DFT results

We ran WC on bismuth monotelluride (space group Fm-3m, no. 225) and found that its electronic density of states near the Fermi level (within about 0.2 eV) is 0.774 states/eV per atom and its average band velocity magnitude at EF is 12.22 10⁵ m/s. We ran WC on a 2D sheet of FeCuCl4 (+1% biaxial strain in its plane) and found that its magnetization M is 0.83 μB/atom. When ordered Ge0.25Si0.75O2 (space group Immm, no. 71) (+2.25% biaxial strain in the (001) plane) is calculated with DFT-PBEsol, the maximum distance from Si to its first-shell neighbors is 1.858 angstrom and the (001) out-of-plane strain is -0.644 %. We ran PET-OMat-S (machine-learned potential) on Ba2F2ClI (space group P4mm) (-0.5% uniaxial strain along [110]) and found that its volume is 28.6 Å³ per atom. We ran PET-MAD-S 1.6 (machine-learned potential) on sodium indium tungstate (space group I-4, no. 82) and found that its elastic stiffness constant C44 is 16.07 GPa, its ν_VRH is 0.396, its polycrystalline longitudinal elastic wave velocity vl is 4.170 km s⁻¹, its speed of sound (shear waves, polycrystal) is 1.729 km s⁻¹ and its Debye temperature derived from elastic moduli is 254.6 K. We ran DFT-PBEsol on LiBiF6 (space group R-3) and found that its elastic stiffness constant C33 is 48.48 GPa, its elastic stiffness constant C44 is 20.52 GPa, its ν_VRH is 0.132, its polycrystalline longitudinal elastic wave velocity vl is 2.707 km s⁻¹, its speed of sound (shear waves, polycrystal) is 1.762 km s⁻¹ and its Debye temperature derived from elastic moduli is 240.7 K. We ran DFT-PBE on NaInCl4 (space group R-3m) and found that its E_form is -1.19 eV per atom. We ran DFT-PBE on Al4In3P5As2 (space group Cm, no. 8) (+2.4% shear strain between [001] and [010]) (remark: doubtful) and found that its direction-averaged hole mass mh (harmonic mean) is 0.255 mₑ.